First-principles data

Crystal, Method, Remark, Dissociative chemisorption energy relative to the free gas molecule [eV]
one CH4 molecule on free-standing graphene with a six-atom pore (one ring), RPBE-D3(0) on r2SCAN+rVV10 geometries, "r2SCAN+rVV10 missed its lab check on the few such cases measured; one such state, which may not be the lowest", -8.47